Calculated properties

When VPd (P4/mmm) is calculated with DFT (r2SCAN), the product of resistivity and electron mean free path in the ab plane is 7.002 10⁻¹⁶ Ω m² and the ρλ along the c-axis is 7.539 10⁻¹⁶ Ω m².
We ran DFT (r2SCAN) on rhombohedral Hf2OSe (No. 160) and found that its product of resistivity and electron mean free path in the ab plane is 13.75 10⁻¹⁶ Ω m² and its ρλ along the c-axis is 21.30 10⁻¹⁶ Ω m².
We ran DFT-PBEsol on tetragonal BaNi2ScSi2 (No. 99) and found that its product of resistivity and electron mean free path in the ab plane is 11.64 10⁻¹⁶ Ω m², its ρλ along the c-axis is 55.95 10⁻¹⁶ Ω m², its ν (Hill average) is 0.266, its isotropic aggregate VP is 4.163 km/s, its polycrystalline transverse sound velocity is 2.350 km/s and its θD^el is 289.3 K.
When Ir5Pt (P4/mmm) is calculated with DFT-PBEsol, the product of resistivity and electron mean free path in the ab plane is 3.995 10⁻¹⁶ Ω m², the ρλ along the c-axis is 5.475 10⁻¹⁶ Ω m², the ν (Hill average) is 0.269, the isotropic aggregate VP is 5.305 km/s, the polycrystalline transverse sound velocity is 2.980 km/s and the θD^el is 407.6 K.
When L10 PdPt (No. 123) is calculated with DFT (r2SCAN), the product of resistivity and electron mean free path in the ab plane is 4.224 10⁻¹⁶ Ω m², the ρλ along the c-axis is 4.545 10⁻¹⁶ Ω m² and the energy relative to the CuPt-type phase is 6.65 meV per atom.
We ran DFT-PBEsol on tetragonal Pd3Sn (No. 139) and found that its product of resistivity and electron mean free path in the ab plane is 13.57 10⁻¹⁶ Ω m² and its ρλ along the c-axis is 7.596 10⁻¹⁶ Ω m².
We ran DFT-PBEsol on AuAg2Zn (I4/mmm) (on the lattice of AuCu2Zn) and found that its product of resistivity and electron mean free path in the ab plane is 7.915 10⁻¹⁶ Ω m² and its ρλ along the c-axis is 7.039 10⁻¹⁶ Ω m².
We ran DFT (r2SCAN) on tetragonal CoRu2W (No. 123) and found that its product of resistivity and electron mean free path in the ab plane is 6.932 10⁻¹⁶ Ω m² and its ρλ along the c-axis is 8.905 10⁻¹⁶ Ω m².
When rhombohedral CuLaZn2 (No. 160) is calculated with DFT (r2SCAN), the product of resistivity and electron mean free path in the ab plane is 12.47 10⁻¹⁶ Ω m² and the ρλ along the c-axis is 18.67 10⁻¹⁶ Ω m².
We ran DFT (r2SCAN) on tetragonal AuCuY2 (No. 123) and found that its product of resistivity and electron mean free path in the ab plane is 13.38 10⁻¹⁶ Ω m² and its ρλ along the c-axis is 11.38 10⁻¹⁶ Ω m².
We ran DFT-PBEsol on Zn2C (P-3m1) and found that its product of resistivity and electron mean free path in the ab plane is 8.971 10⁻¹⁶ Ω m² and its ρλ along the c-axis is 11.01 10⁻¹⁶ Ω m².
We ran DFT (r2SCAN) on IrPtCu2 (P4mm) (on the lattice of IrNiCu2) and found that its product of resistivity and electron mean free path in the ab plane is 6.167 10⁻¹⁶ Ω m² and its ρλ along the c-axis is 11.04 10⁻¹⁶ Ω m².
We ran DFT (r2SCAN) on α-zirconium (No. 194) and found that its product of resistivity and electron mean free path in the ab plane is 16.89 10⁻¹⁶ Ω m² and its ρλ along the c-axis is 11.67 10⁻¹⁶ Ω m².
We ran DFT-PBEsol on hexagonal Cu2PdSn2 (No. 187) and found that its product of resistivity and electron mean free path in the ab plane is 12.54 10⁻¹⁶ Ω m², its ρλ along the c-axis is 16.87 10⁻¹⁶ Ω m², its ν (Hill average) is 0.358, its isotropic aggregate VP is 4.225 km/s, its polycrystalline transverse sound velocity is 1.986 km/s and its θD^el is 255.4 K.
When YCuP2 (I-4m2) is calculated with DFT (r2SCAN), the product of resistivity and electron mean free path in the ab plane is 27.13 10⁻¹⁶ Ω m² and the ρλ along the c-axis is 28.53 10⁻¹⁶ Ω m².
We ran DFT-PBEsol on tetragonal PdTa2 (No. 139) and found that its product of resistivity and electron mean free path in the ab plane is 6.252 10⁻¹⁶ Ω m² and its ρλ along the c-axis is 9.919 10⁻¹⁶ Ω m².
We ran DFT-PBEsol on tetragonal Al4CuW (No. 139) and found that its product of resistivity and electron mean free path in the ab plane is 28.54 10⁻¹⁶ Ω m², its ρλ along the c-axis is 18.24 10⁻¹⁶ Ω m², its ν (Hill average) is 0.239, its isotropic aggregate VP is 6.164 km/s, its polycrystalline transverse sound velocity is 3.611 km/s and its θD^el is 459.4 K.
When TaMoC2 (R3m) is calculated with DFT (r2SCAN), the product of resistivity and electron mean free path in the ab plane is 12.96 10⁻¹⁶ Ω m² and the ρλ along the c-axis is 7.728 10⁻¹⁶ Ω m².
We ran DFT (r2SCAN) on tetragonal Ge2PdRu (No. 123) and found that its product of resistivity and electron mean free path in the ab plane is 12.14 10⁻¹⁶ Ω m² and its ρλ along the c-axis is 10.94 10⁻¹⁶ Ω m².
When CaHfCu2 (P4/mmm) is calculated with DFT (r2SCAN), the product of resistivity and electron mean free path in the ab plane is 10.30 10⁻¹⁶ Ω m² and the ρλ along the c-axis is 33.11 10⁻¹⁶ Ω m².
When tetragonal AuSnSr (No. 129) is calculated with DFT-PBEsol, the product of resistivity and electron mean free path in the ab plane is 12.95 10⁻¹⁶ Ω m², the ρλ along the c-axis is 69.80 10⁻¹⁶ Ω m², the ν (Hill average) is 0.315, the isotropic aggregate VP is 2.974 km/s, the polycrystalline transverse sound velocity is 1.544 km/s and the θD^el is 170.4 K.
We ran DFT-PBEsol on tetragonal NiRhTaZn (No. 119) (lattice parameters set to TaIrRhZn values) (remark: doubtful: two programs disagree under PBEsol) and found that its product of resistivity and electron mean free path in the ab plane is 27.73 10⁻¹⁶ Ω m².
When NbP (R3m) (on the lattice of ZrP) is calculated with DFT (r2SCAN), the product of resistivity and electron mean free path in the ab plane is 11.09 10⁻¹⁶ Ω m² and the ρλ along the c-axis is 7.832 10⁻¹⁶ Ω m².
When rhombohedral NiSi2Y (No. 166) is calculated with DFT-PBEsol, the product of resistivity and electron mean free path in the ab plane is 13.96 10⁻¹⁶ Ω m² and the ρλ along the c-axis is 16.30 10⁻¹⁶ Ω m².